| compound | symmetry | functional | result |
|---|---|---|---|
| La4Mg3W3O18 | C2 | HSE06 | calculated E_g (with SOC) 4.31 eV; D_calc 6.68 g/cm³; decomposition energy (negative if stable) 8 meV atom⁻¹ |
| Cs₂₀As₄PoS₁₅F₈ | Cm, no. 8 | HSEsol | calculated E_g (with SOC) 2.20 eV; D_calc 3.68 g/cm³; decomposition energy (negative if stable) 66 meV atom⁻¹ |
| Cd₇PbCl₁₂F₆ | P312, no. 149 | HSE06+D3 | calculated E_g (with SOC) 3.17 eV; D_calc 4.59 g/cm³; decomposition energy (negative if stable) 33 meV atom⁻¹ |
| Sn₇Ge₁₅IrO₄₈P | P1, no. 1 | r²SCANh | calculated E_g (with SOC) 1.49 eV; decomposition energy (negative if stable) 92 meV atom⁻¹ |